Cl6MgNaSb in P312, no. 149 by BLYP => lowest optical-branch frequency at the BZ center (negative for an imaginary mode) 44.98 cm⁻¹